DFT results

formula & space group & experimental value & method & result \\
\hline
monoclinic C$_{11}$H$_9$N$_5$O & P2$_1$ & - & r2SCAN & band gap E$_g$ neglecting spin-orbit coupling (r2SCAN) 3.14 eV \\
orthorhombic La$_3$Se$_2$S & Immm & - & r2SCAN+rVV10 & imaginary part of the interband dielectric function at 3 eV 1.9; imaginary part of the interband dielectric function at 5 eV 6.4 \\
cubic In$_2$Sc$_6$CO & Fm$\bar{3}$m & - & r2SCAN & electric field gradient (EFG) V$_{zz}$ at scandium nuclei -5.95 ×10²¹ V/m²; EFG asymmetry parameter η at the Sc site 0.00; unsigned quadrupole coupling constant (QCC) of Sc 31.7 MHz; position of the highest-frequency peak in the scandium NQR spectrum 6.79 MHz; electric field gradient (EFG) V$_{zz}$ at indium nuclei 0.00 ×10²¹ V/m²; electric field gradient (EFG) V$_{zz}$ at carbon nuclei 0.00 ×10²¹ V/m² \\
orthorhombic Bi$_2$La & Cmmm & - & r2SCAN+rVV10 & DOS at E$_F$ with SOC 0.45 per eV per atom \\
mullite-type Al$_8$O$_{18}$B$_4$ & - & - & r2SCAN & energy above hull (E$_{hull}$) 0.0 meV atom⁻¹; crystal binding energy relative to isolated atoms 6.57 eV per atom; density 2.96 g cm⁻³ \\
tetragonal ZnGdAsO & P4/nmm & - & r2SCAN shifted to the HSE06 gap & ordinary index n$_o$ at 589 nm (E ⊥ c) 3.46; c-axis refractive index at 589 nm 3.16 \\
rhombohedral LaKS$_2$ & R$\bar{3}$m & - & r2SCAN+rVV10 shifted to the HSE06 gap & threshold energy for direct absorption of 1 per micrometer 3.78 eV; calculated onset energy in excess of the band gap E$_g$ 0.30 eV; threshold energy for direct absorption of 10 per micrometer 3.88 eV; absorption coefficient at 589 nm from direct transitions 0.00 per μm; ideal solar cell efficiency for a 0.5 μm thick absorber with direct absorption only 0.3 % \\
orthorhombic Pt$_4$La$_3$Sb$_4$ & Immm & - & r2SCAN & ΔH$_f$ -1.11 eV per atom \\
cubic SnZnNi$_2$ & Fm$\bar{3}$m & - & r2SCAN & unscreened free-carrier plasma energy ħω_p 7.10 eV; lowest plasmon energy 14.47 eV; solar absorptance at zero transmittance 41 %; T$_{lum}$ (film thickness 10 nm) 34 %; average interband ε₂ between 800 and 2500 nm 2.4 \\
monoclinic ZrGa$_2$Br$_4$Cl$_2$ & C2/m & - & r2SCAN+rVV10 & ΔH$_f$ -1.25 eV per atom \\
monoclinic C$_{12}$H$_9$I$_2$N$_3$Pb & Cc & - & r2SCAN+rVV10 & modulus of rigidity 3.8 GPa; elastic modulus (E) 10.3 GPa; Poisson's coefficient ν 0.36; density 3.09 g cm⁻³; K 11.9 GPa; elastic anisotropy (universal index) 11 \\
TiVGaN & P-3m1 & - & r2SCAN & ρλ along the worst axis 37.5 ×10⁻¹⁶ Ω m² \\
cubic CrSbSe & P2$_1$3 & - & r2SCAN & energy separation between the spin-up and spin-down valence band maxima 0.12 eV; absolute difference between majority- and minority-spin CBM energies 0.57 eV \\
D019 Al$_3$Y & P6$_3$/mmc & Al3Y (hexagonal, high-temperature): density = 3.6 g/cm³ & r2SCAN & modulus of rigidity 44.9 GPa; elastic modulus (E) 112 GPa; Poisson's coefficient ν 0.25; density 3.59 g cm⁻³; K 73.4 GPa; elastic anisotropy (universal index) 1.5 \\
FeSn2 & Fm-3m & - & r2SCAN & magnitude of the Fe spin magnetic moment with spin-orbit coupling 2.65 Bohr magnetons \\
rhombohedral InCsH & R$\bar{3}$m & - & r2SCAN+rVV10 & d$_{NN}$(In–H) 1.91 Å; d$_{NN}$(Cs–H) 3.04 Å \\